Computed values

Compound, Method, Remark, Result
"homoepitaxial Cu adatom at a close-packed step of Cu(100), Ta solute atoms sitting in every other site of the step edge", transition-state theory on PBEsol, the same calculation in r2SCAN+rVV10 missed its lab check on barriers; the added element's arrangement is assumed, rate constant k(25 °C) per path for terrace hops 10 s⁻¹; rate constant k(100 °C) per path for terrace hops 2100 s⁻¹; rate constant k(250 °C) per path for terrace hops 950000 s⁻¹; rate constant k(400 °C) per path for terrace hops 2.8e+07 s⁻¹
"single Rh adatom at an In-substituted A-type step of Rh(111), with every second edge atom replaced by In", transition-state theory on PBEsol, "the same calculation in r2SCAN+rVV10 missed its lab check on barriers; the added element's arrangement is assumed; only a scale, as the barrier is under 3 kT", rate constant k(400 °C) per path for terrace hops 1.4e+11 s⁻¹
"a single Ir adatom at a B step (with a triangular microfacet), with Cu in every second site of its edge, of Ir(111)", transition-state theory on r2SCAN+rVV10, "this method missed its lab check on barriers; the adatom is metastable, as it's lower once it enters or rearranges the surface; the added element's arrangement is assumed", rate constant k(25 °C) per path for terrace hops 98000 s⁻¹; rate constant k(100 °C) per path for terrace hops 3e+06 s⁻¹; rate constant k(250 °C) per path for terrace hops 1.5e+08 s⁻¹; rate constant k(400 °C) per path for terrace hops 1.3e+09 s⁻¹